First-principles data

OZn, (H(i) + Si(Zn)) complex, M_tot = 1 μ_B at q = +2, M_tot = 0 μ_B at q = +1; r²SCAN (remark: one charge is never the lowest (negative U); the pair isn't bound at some charges; this method missed its lab check); transition level above valence band (+2/+1): 0.30 eV; transition level below conduction band (+2/+1): 0.96 eV